| Crystal | Case | Theory | Remark | ΔE‡ relative to the separated reactants [eV] | ΔE‡ (from the adsorbed state) [eV] | Shift of the transition-state energy by the inhibitor, inhibited less uninhibited surface, each at its best site [eV] | Reaction energy to the adsorbed products, relative to the separated reactants [eV] | Reaction energy from the separated reactants to the separated products [eV] |
|---|---|---|---|---|---|---|---|---|
| non-crystalline HfO2 with 6.7 surface OH groups per square nanometer | reaction O-H* + Hf(NMe2)4 → O-Hf(NMe2)3* + HNMe2 (Hf(NMe2)4 = tetrakis(dimethylamido)hafnium) at a full inhibitor layer of butyltrihydroxysilane (bound by Si(nBu)(OH)3 + OH* → SiC4H11O3* + H2O; 4.2 per nm²), less one molecule per cell,, 1.19 nm² cell | r2SCAN+rVV10 | not checked against measurements; one patch of a glass that a learned potential made; the inhibitors move aside, over an unknown barrier; the reference layer relaxed to a lower form | 1.98 | 2.96 | 4.03 | 1.08 | 0.36 |